Sb2S2Te (space group R-3m)
functional: rev-vdW-DF2
bulk modulus: 35 GPa

YScCdAg (space group P4mm)
functional: r2SCAN
remark: doubtful
basal-plane ρe-ph at 300 K: 30.11 μΩ cm
total EPC strength λ: 0.435
300 K electron mean free path: 3.928 nm

YAgOS (space group R-3m)
functional: HSE06
V/N: 17 Å³/atom

TaRuAs (space group F-43m)
functional: PET-OMat-S (machine-learned potential)
Hill-averaged shear modulus GH: 48.37 GPa
E_Hill: 133.0 GPa
stiffness matrix element C11: 224.2 GPa
stiffness matrix element C12: 154.4 GPa
stiffness matrix element C44: 60.17 GPa
Poisson's ratio (Hill): 0.375

Al3Sc2Au2Zn (space group P-4m2)
functional: SevenNet-l3i5 (machine-learned potential)
V/N: 17 Å³/atom

CaAuO2 (space group C2/m)
functional: PBEsol
directionally averaged hole effective mass (harmonic mean): 0.598 mₑ
Hill-averaged shear modulus GH: 39.41 GPa
E_Hill: 104.9 GPa
Poisson's ratio (Hill): 0.331
polycrystalline longitudinal elastic wave velocity vl: 4.391 km/s
shear sound speed (polycrystalline): 2.207 km/s

L12 PtAu3 (space group Pm-3m)
functional: HSE12s
calculated band gap Eg: 0.0 eV

Ni3AuIn4 (space group Im-3m)
functional: LDA
calculated band gap Eg: 0.0 eV

ordered Zr0.75Hf0.25N (space group Pmm2)
functional: r2SCAN
formation energy per atom: -1.9 eV atom⁻¹

Pd2CuZn (space group P-1)
functional: PBEsol
V/N: 14 Å³/atom

ordered Ca2Pd2Zn0.5Hg0.5 (space group C2/m)
functional: PBEsol
minimum optical phonon frequency ω_min at the Γ point (imaginary modes negative): 44.96 1/cm

ordered In0.6Al0.4P (space group I-4m2)
functional: GFN1-xTB (tight binding)
stiffness matrix element C44: 35.92 GPa
Poisson's ratio (Hill): 0.323
hardness (Vickers, empirical estimate): 4.228 GPa
polycrystalline longitudinal elastic wave velocity vl: 5.334 km/s
shear sound speed (polycrystalline): 2.726 km/s
θD^el: 313.6 K

Sc3Se2P2 (space group C2/m)
functional: SevenNet-l3i5 (machine-learned potential)
remark: without LO-TO splitting
highest optical phonon frequency at Γ: 322 1/cm

Al2Ga2SbAs3 (space group Pmm2), +0.75% biaxial strain in the (001) plane
functional: PBEsol
E_strained − E_unstrained: 0.852 meV atom⁻¹
direction-averaged in-plane stress σip (positive for tension): 0.746 GPa

SrWF6 (space group P312)
functional: PBEsol
remark: without LO-TO splitting
highest optical phonon frequency at Γ: 626 1/cm

Ga3BN3As (space group P3m1)
functional: MACE-MPA-0 (machine-learned potential)
bulk modulus: 119 GPa